First-principles data

## Mn2FeSi (Pmmm)
r2SCAN meta-GGA results
electrons per atom (filled shells, Mn 3d): 5.8
band centre from the Fermi level (filled shells, Mn 3d): -2.70 eV
electrons per atom (filled shells, Fe 3d): 6.8
band centre from the Fermi level (filled shells, Fe 3d): -2.51 eV
electrons per atom (filled shells, Si 3p): 3.3
band centre from the Fermi level (filled shells, Si 3p): -4.33 eV